DFT results

[DD-r²SCAN] 4H-SiC (P63mc), B on Si's site next to a vacancy of C, on the hexagonal site of C and the quasi-cubic site of Si, net spin 0 μB at charge +1 and 1 μB at charge 0, in a metastable form at charge +1 (remark: such values missed their lab check): vertical photoluminescence energy for electron capture at charge +1 = 0.83 eV, vertical optical ionization energy, electron to the conduction band, initial charge state 0 = 1.82 eV, vertical emission energy for recombination of a valence band hole with the defect in charge state 0 = 1.68 eV, vertical photoionization energy for hole emission from charge state +1 = 2.67 eV
[optB88-vdW//r²SCAN+rVV10] bare tetragonal W2N(001), of the β-Mo2N type, reaction aniline → C6H6N* + H* (by C-H scission, on the surface's metal atoms), 1.46 nm² surface unit cell (remark: r2SCAN+rVV10 missed its lab check on barriers; its electronic state is in doubt; the slab has a lower form): activation energy from the adsorbed state = 0.65 eV, transition-state energy referenced to the reactants at infinite separation = -2.33 eV
[r²SCAN+rVV10//rev-vdW-DF2] reaction Ta((CH3)3CN)(N(CH3)2)3(NH2)* → Ta((CH3)3CN)(N(CH3)2)2(NH2)* + N(CH3)2* on N-terminated ε-TaN(10-11) (remark: the same calculation in rev-vdW-DF2 missed its lab check): reaction barrier measured from the adsorbed reactant = 0.69 eV
[harmonic transition-state theory on RPBE//rev-vdW-DF2] reaction Al(Me-amd)(CH3)2* → Al(Me-amd)(CH3)* + CH3* on Al-terminated RuAl(100), Me-amd: N,N'-dimethylacetamidinate: log10 of the forward rate constant in s⁻¹ at 200 °C = 9.8, log10 of the forward rate constant in s⁻¹ at 300 °C = 11.0, log10 of the forward rate constant in s⁻¹ at 400 °C = 11.7, log₁₀(k_−1/s⁻¹), reverse step, per site with θ = 1 for each reacting adsorbate, T = 300 °C = 6.9, log10 of the reaction probability per incident gas molecule at 300 °C = -12.4
[PBEsol] 180° domain wall on (010) in polar orthorhombic (Pca21) ZrO2, reversed tetragonal pattern, in-register polar layers, locally Pbca, under -2% biaxial strain across the polar axis (remark: not checked against measurements): domain wall energy density = -51.2 mJ/m², E_b for whole-wall migration by one step, oxygen staying within its cation tetrahedron = 358.8 mJ/m², change in polarization across the wall, with oxygen staying in its cation tetrahedron = 122.0 μC cm⁻²
[r²SCAN+rVV10//rev-vdW-DF2] step in which adsorbed CH2C(O)O and adsorbed O react to give adsorbed CHC(O)O and adsorbed OH on Ru(10-11) (remark: the same calculation in rev-vdW-DF2 missed its lab check): activation barrier with respect to the separately adsorbed reactants = 1.77 eV
[scalar-relativistic r²SCAN] free pair of neutral hydrogen and ruthenium atoms, spin-polarized (unrestricted), lowest state found: net number of unpaired electrons at 1.2 Å = 3, net number of unpaired electrons at 1.3 Å = 3
[r²SCAN + T-matrix and Boltzmann transport] beta-Si3N4, Sn substituting for Si (Sn_Si), direction-averaged, at a neutral defect density of 1e20 cm^-3 (remark: this method missed its lab check; may not be converged in the phonon mesh; this method makes the pure crystal's conductivity far too high): extra thermal resistivity at room temperature = 9.7 m K/kW